{"formula": "TiYSc₂O₆", "sg": "#155", "xc": "SCAN", "remark": "doubtful: it includes the strain energy of another functional's geometry", "ΔEf [eV/atom]": -3.53}
{"formula": "Cd₂SeTe", "sg": "#115", "xc": "bond-order (force field)", "GH [GPa]": 18.79, "aggregate Young's modulus Y (VRH) [GPa]": 49.28, "relative energy vs. the P3m1 polymorph [meV/atom]": -9.21, "Poisson's ratio from the Hill-averaged bulk and shear moduli": 0.311, "polycrystalline longitudinal sound velocity [km/s]": 3.426, "shear sound speed (polycrystalline) [km/s]": 1.792}